First-principles data

We ran PBE on Mg3Zn2O5 (space group R-3m) (at 4 GPa) and found that its direction-averaged hole mass m_h (harmonic mean) is 1.190 m₀.

We ran r2SCAN on PbTeO3 (space group P21/m) (+2% uniaxial strain along [010], other dimensions held) and found that its direction-averaged hole mass m_h (harmonic mean) is 1.928 m₀, its strain energy per atom is 1.646 meV atom⁻¹ and its σ (uniaxial, tension positive) is 1.801 GPa.

We ran r2SCAN on wurtzite AlN (space group P63mc) and found that its direction-averaged hole mass m_h (harmonic mean) is 0.679 m₀.

When CdMnSe2 (space group Pm) (+2% biaxial strain in the (100) plane) is calculated with LDA (remark: doubtful), the direction-averaged hole mass m_h (harmonic mean) is 0.358 m₀.

When Zn5S2SeTe2 (space group No. 160) is calculated with PBEsol (remark: doubtful: the gap is so narrow that the bands may be inverted), the direction-averaged hole mass m_h (harmonic mean) is 0.212 m₀.

We ran PBEsol on cubic barium zirconate (+1.5% uniaxial strain along [001]) (remark: doubtful) and found that its direction-averaged hole mass m_h (harmonic mean) is 1.211 m₀.

We ran LDA on Ge2Sc2Te5 (space group No. 164) and found that its direction-averaged hole mass m_h (harmonic mean) is 0.810 m₀, its Voigt–Reuss–Hill shear modulus is 24.94 GPa, its aggregate Young's modulus Y (VRH) is 62.08 GPa, its elastic stiffness constant C11 is 88.79 GPa and its elastic stiffness constant C12 is 21.98 GPa.

When indium gallium selenide (InGaSe2) (space group No. 187) is calculated with PBE+D3(BJ), the direction-averaged hole mass m_h (harmonic mean) is 0.155 m₀.

We ran LDA on indium gallium aluminum nitride (InGaAlN3) (space group No. 156) (remark: doubtful) and found that its direction-averaged hole mass m_h (harmonic mean) is 0.400 m₀.

We ran PBEsol+SOC on a freestanding sheet of scandium aluminate (ScAlO3) (remark: doubtful) and found that its direction-averaged hole mass m_h (harmonic mean) is 8.495 m₀.

We ran PBEsol on indium gallium aluminum nitride (In3GaAl2N6) (space group No. 156) (+2.4% biaxial strain in the (11-20) plane, other dimensions held) and found that its direction-averaged hole mass m_h (harmonic mean) is 0.201 m₀, its strain energy per atom is 16.79 meV atom⁻¹ and its direction-averaged in-plane stress σ_ip (positive for tension) is 8.370 GPa.

We ran PBEsol on Sc2AlPAs2 (space group No. 187) (remark: doubtful: the gap is so narrow that the bands may be inverted) and found that its direction-averaged hole mass m_h (harmonic mean) is 0.456 m₀.